Calculated properties

gaseous PO2Cl, name: chlorodioxophosphorus by binary-encounter-Bethe (BEB) theory on G0W0 levels//ωB97X-D3(BJ) (remark: not checked against measurements) -> total electron-impact ionization cross section at 200 eV 6.92 Å², total electron-impact ionization cross section at 500 eV 4.20 Å², total electron-impact ionization cross section at 1000 eV 2.58 Å²